First-principles data

Task: estimate the PET-MAD-S 1.6 (machine-learned potential) result for ordered In0.25Ga0.125Al0.625N (space group P3m1, trigonal) (-0.8% (0001) biaxial strain).
Answer: strain-induced change in total energy 1.846 meV/atom and average in-plane stress (tensile positive) -3.169 GPa

Q: What does Stillinger-Weber (force field) give for Hg2ZnTe3 (space group Imm2) (+3% uniaxial strain along [010], other dimensions held)?
A: The strain-induced change in total energy is 5.983 meV/atom and the uniaxial stress (+ tensile, − compressive) is 2.012 GPa.

Task: estimate the r2SCAN result for ordered Ge0.25Si0.75O2 (space group Immm, orthorhombic) ([010], [100] shear strain component = +6.75%).
Answer: strain-induced change in total energy 28.44 meV/atom and shear stress τ 16.54 GPa

Task: estimate the MACE-MPA-0 (machine-learned potential) result for cuprous oxide (space group Pn-3m, cubic) (+2.4% biaxial strain parallel to (110), zero out-of-plane strain).
Answer: strain-induced change in total energy 10.22 meV/atom and average in-plane stress (tensile positive) 4.846 GPa

Task: estimate the PET-OMat-S (machine-learned potential) result for W2TeO9 (space group Cmmm, orthorhombic) (uniaxial strain ∥ [100]: -3.6%).
Answer: strain-induced change in total energy 22.29 meV/atom and uniaxial stress (+ tensile, − compressive) -12.94 GPa

Q: What does SevenNet-l3i5 (machine-learned potential) give for Mg3Zn4S3Se4 (space group Imm2, orthorhombic) (-3% (001) biaxial strain)?
A: The strain-induced change in total energy is 8.185 meV/atom and the average in-plane stress (tensile positive) is -1.932 GPa.

Q: What does PET-OMat-S+D3(BJ) (machine-learned potential) give for gallium niobate (space group Cmmm, orthorhombic) (+1% (001) biaxial strain)?
A: The strain-induced change in total energy is 2.402 meV/atom and the average in-plane stress (tensile positive) is 3.337 GPa.

Task: estimate the PBEsol result for Pb2TiSnO6 (space group P4mm, tetragonal) (ε = +1% along [001], all other strain components zero).
Answer: strain-induced change in total energy 0.305 meV/atom and uniaxial stress (+ tensile, − compressive) 1.175 GPa